First-principles data

- non-crystalline SiO2 carrying 4.1 OH per nm² of surface, surface O atom (bonded to Si, and to Mo of the adsorbate; 0.4 Å below the adsorbate-free surface's top heavy atom) beside the adsorbed product of the step O-H* + O-Mo(NtBu)2(NMe2)* → (O)2Mo(NtBu)2* + HNMe2 (earlier: Mo(NtBu)2(NMe2)2 binds at O-H and loses NMe2 as HNMe2), adsorbate coverage of 0.69 per nm²: r2SCAN+rVV10 (remark: one small patch, and a learned potential made the glass; the surface is metastable, as it has a lower form; the product may have lower forms) r(O-Si) 1.61 angstrom, bond length between surface O and adsorbate Mo 1.97 angstrom